With DFT (r2SCAN), we obtain for the V_Al-Sc_Al associate in aluminum nitride (AlN) (q = -3) (remark: such values missed their lab check) an initial-state N 1s core-level binding energy shift relative to the pristine crystal for an atom 1.7 Å from the defect center of -2.64 eV, an initial-state N 1s core-level binding energy shift relative to the pristine crystal for an atom 1.9 Å from the defect center of -2.25 eV, a mean initial-state N 1s binding energy shift of 2 atoms at 2.7 Å from the defect centre, relative to the pristine crystal of -1.67 eV, a mean initial-state N 1s binding energy shift of 2 atoms at 3.1 Å from the defect centre, relative to the pristine crystal of -2.89 eV, an initial-state N 1s core-level binding energy shift relative to the pristine crystal for an atom 3.5 Å from the defect center of -1.60 eV and an initial-state N 1s core-level binding energy shift relative to the pristine crystal for an atom 4.2 Å from the defect center of -1.27 eV.